{"compound": "amorphous HfO2 with 6.7 OH per nm²", "system": "reaction C5H9O2* + H2O → tBuCOOH + OH* at a full inhibitor layer of pivalic acid (bound by tBuCOOH + OH* → C5H9O2* + H2O; 3.3 per nm²), 1.19 nm² cell", "method": "ωB97M-V//r²SCAN+rVV10", "remark": "r2SCAN+rVV10 missed its lab check on layers' densities and losses; a higher saddle may lie on the way; one patch of a glass that a learned potential made", "transition-state energy (relative to the separated reactants) [eV]": 0.43}